First-principles data

[HSE06 trap levels in multiphonon rate equations with Poisson's equation] isolated zirconium in 2-nm-thick HfO2 atop 1.4-nm-thick SiO2: log₁₀ of the V_th drift in mV = -0.734